DFT results

Formula  Symmetry  Case  Theory  Remark  Result
Sr2MgSbAs  Cmc21  electrons  r2SCAN + SOC  -  Seebeck coefficient S at T = 600 K and doping concentration 1e+18 cm⁻³ -509 uV/K; Seebeck coefficient S at T = 600 K and doping concentration 1e+19 cm⁻³ -314 uV/K; Seebeck coefficient S at T = 600 K and doping concentration 1e+20 cm⁻³ -147 uV/K; Seebeck coefficient S at T = 600 K and doping concentration 1e+21 cm⁻³ -65 uV/K
orthorhombic BaSrMgSbP  Cmc2_1  at 300 K  r2SCAN+rVV10  -  frequency at which the normalised accumulated lattice thermal conductivity for 100 nm crystallites reaches 50% 53 cm^-1; frequency at which the normalised accumulated lattice thermal conductivity for 100 nm crystallites reaches 90% 161 cm^-1
monoclinic indium gallium fluoride In2GaF5  C2/c  -  r2SCAN+rVV10 and r2SCAN  -  conduction-band Fröhlich electron–phonon coupling constant 3.49; electron polaron binding energy 104 meV; electron effective mass including polaronic renormalisation 1.2 m₀; hole Fröhlich coupling constant 6.18; ⟨ħω_LO⟩ 28 meV
trigonal TiMo2Se4S2  P3m1  n-type carriers  HSE06 + SOC  -  Seebeck coefficient S at T = 900 K and doping concentration 1e+18 cm⁻³ 30 uV/K; Seebeck coefficient S at T = 900 K and doping concentration 1e+19 cm⁻³ 27 uV/K; Seebeck coefficient S at T = 900 K and doping concentration 1e+20 cm⁻³ -7 uV/K; Seebeck coefficient S at T = 900 K and doping concentration 1e+21 cm⁻³ -117 uV/K
CaCoSi2O6  C2/c  -  r2SCAN+U  -  root mean square displacement (RMSD) of Ca along the crystallographic a axis at 298 K 0.102 Å; r.m.s. amplitude of vibration of calcium parallel to the b axis at 298 K 0.077 Å; rms displacement of Ca along c at 298 K 0.085 Å; root mean square displacement (RMSD) of Co along the crystallographic a axis at 298 K 0.074 Å; r.m.s. amplitude of vibration of cobalt parallel to the b axis at 298 K 0.070 Å; rms displacement of Co along c at 298 K 0.066 Å
ZnV2O6  Pbcn  at 600 K  r²SCAN  -  phonon thermal conductivity in the a direction inside one 100 nm grain 1.8 W/m·K; intragrain lattice thermal conductivity along b for a grain size of 100 nm 1.6 W/m·K; lattice thermal conductivity κL of an individual 100 nm crystallite along the c axis 2.8 W/m·K
trigonal NiRuSbO6  P-31c  -  r2SCAN+U  -  vib. free energy (50 K) 73 meV/atom; vib. free energy (100 K) 72 meV/atom; vib. free energy (200 K) 64 meV/atom; vib. free energy (298 K) 50 meV/atom; vib. free energy (600 K) -27 meV/atom; vib. free energy (1000 K) -185 meV/atom
monoclinic barium palladium selenide BaPd2Se4  P2_1/m  hole-type charge carriers  r2SCAN + SOC  The undoped crystal's own electrons and holes change the coefficient by 10 μV/K or more up to 10¹⁸ per cm³ at 600 K and up to 10¹⁹ at 900 K, and the second set's often at heavier doping and lower temperature too. Those values, of which some even have their sign reversed, hang on the gap, and on giving electrons and holes the same relaxation time. r2SCAN usually makes a gap too narrow. HSE06 gives these bands a gap of 1.09 eV  Seebeck coefficient S at T = 900 K and doping concentration 1e+18 cm⁻³ -199 uV/K; Seebeck coefficient S at T = 900 K and doping concentration 1e+19 cm⁻³ 246 uV/K; Seebeck coefficient S at T = 900 K and doping concentration 1e+20 cm⁻³ 354 uV/K; Seebeck coefficient S at T = 900 K and doping concentration 1e+21 cm⁻³ 174 uV/K